r2SCAN+rVV10 with HSE06 band edges run on K4GeSe4 [P-43n], potassium vacancy, site 8e at 0.15 0.15 0.15 (remark: further charges may be stable) finished: emission width at 300 K (electron capture at charge 0) = 0.47 eV
r2SCAN+rVV10 with HSE06 band edges run on Cd5Se4S [P3m1], Se vacancy, site 1b at 1/3 2/3 0.82 (remark: further charges may be stable) finished: emission width at 300 K (hole capture at charge +1) = 0.37 eV